Computed values

LaPtBN in P4/nmm
functional: r2SCAN
ε2^inter(0.5 eV): 31
ε2^inter(0.75 eV): 22
ε2^inter(1 eV): 14
ε2^inter(1.25 eV): 8.4
ε2^inter(1.5 eV): 6.7
ε2^inter(2 eV): 5.1

YSn2Bi in P4/mmm
functional: r2SCAN+rVV10
ε2^inter(3 eV): 13
ε2^inter(5 eV): 6.5

SnZn2Ag5 in Immm
functional: r2SCAN
ε2^inter(0.5 eV): 96
ε2^inter(0.75 eV): 63
ε2^inter(1 eV): 35
ε2^inter(1.25 eV): 24
ε2^inter(1.5 eV): 24
ε2^inter(2 eV): 16

La5RuZn2 in Pbam
functional: r2SCAN
ε2^inter(0.5 eV): 86
ε2^inter(0.75 eV): 49
ε2^inter(1 eV): 41
ε2^inter(1.25 eV): 33
ε2^inter(1.5 eV): 28
ε2^inter(2 eV): 21

ZnCu4Ca2Ge3 in P-4m2
functional: r2SCAN
ε2^inter(3 eV): 7.0
ε2^inter(5 eV): 7.3

D03 Mg3Y
functional: r2SCAN
ε2^inter(3 eV): 13
ε2^inter(5 eV): 3.9

hafnium monoboride in Cmcm
functional: r2SCAN
ε2^inter(3 eV): 8.7
ε2^inter(5 eV): 10

Mg3Rh4Zn in R-3m
functional: r2SCAN
ε2^inter(0.5 eV): 49
ε2^inter(0.75 eV): 26
ε2^inter(1 eV): 15
ε2^inter(1.25 eV): 12
ε2^inter(1.5 eV): 9.4
ε2^inter(2 eV): 9.6

ZnPdLa2 in P2_1/m
functional: r2SCAN
ε2^inter(3 eV): 8.3
ε2^inter(5 eV): 4.5

ZnPd4Sc2La in R-3m
functional: r2SCAN
ε2^inter(0.5 eV): 77
ε2^inter(0.75 eV): 71
ε2^inter(1 eV): 55
ε2^inter(1.25 eV): 31
ε2^inter(1.5 eV): 18
ε2^inter(2 eV): 7.5

Zn3Au2Ba2 in C2/m
functional: r2SCAN
ε2^inter(3 eV): 7.2
ε2^inter(5 eV): 4.3

ScYLa2O in P4/mmm
functional: r2SCAN+rVV10
ε2^inter(3 eV): 9.1
ε2^inter(5 eV): 5.8

Rb3Y2ThS6 in C2/m
functional: r2SCAN+rVV10
ε2^inter(3 eV): 0.45
ε2^inter(5 eV): 4.6

GaZnGd in P6_3/mmc
functional: r2SCAN
ε2^inter(0.5 eV): 35
ε2^inter(0.75 eV): 27
ε2^inter(1 eV): 23
ε2^inter(1.25 eV): 25
ε2^inter(1.5 eV): 22
ε2^inter(2 eV): 15

Ga2ZnAu2 in P6_3/mmc
functional: r2SCAN
ε2^inter(0.5 eV): 108
ε2^inter(0.75 eV): 61
ε2^inter(1 eV): 29
ε2^inter(1.25 eV): 14
ε2^inter(1.5 eV): 20
ε2^inter(2 eV): 17

TiLuSi in P4/nmm
functional: r2SCAN
ε2^inter(3 eV): 14
ε2^inter(5 eV): 6.9

InRh4Sr2As3 in P-4m2
functional: r2SCAN
ε2^inter(3 eV): 7.4
ε2^inter(5 eV): 6.2

RuNiP in F-43m
functional: r2SCAN
ε2^inter(0.5 eV): 18
ε2^inter(0.75 eV): 19
ε2^inter(1 eV): 36
ε2^inter(1.25 eV): 31
ε2^inter(1.5 eV): 24
ε2^inter(2 eV): 16

RhCuGe in P4/nmm
functional: r2SCAN
ε2^inter(0.5 eV): 15
ε2^inter(0.75 eV): 22
ε2^inter(1 eV): 22
ε2^inter(1.25 eV): 24
ε2^inter(1.5 eV): 26
ε2^inter(2 eV): 28

Ga9Zn2Ba3 in Immm
functional: r2SCAN
ε2^inter(0.5 eV): 91
ε2^inter(0.75 eV): 53
ε2^inter(1 eV): 39
ε2^inter(1.25 eV): 33
ε2^inter(1.5 eV): 31
ε2^inter(2 eV): 24

VYGe in P4/nmm
functional: r2SCAN
ε2^inter(0.5 eV): 16
ε2^inter(0.75 eV): 18
ε2^inter(1 eV): 21
ε2^inter(1.25 eV): 23
ε2^inter(1.5 eV): 21
ε2^inter(2 eV): 21

Al4CuNi3Y2 in P-4m2
functional: r2SCAN
ε2^inter(3 eV): 7.7
ε2^inter(5 eV): 7.4

Bi3Mg2La in Pmc2_1
functional: r2SCAN+rVV10
ε2^inter(3 eV): 17
ε2^inter(5 eV): 7.9

InFeZr2 in P4/mmm
functional: r2SCAN
ε2^inter(0.5 eV): 40
ε2^inter(0.75 eV): 27
ε2^inter(1 eV): 24
ε2^inter(1.25 eV): 24
ε2^inter(1.5 eV): 24
ε2^inter(2 eV): 25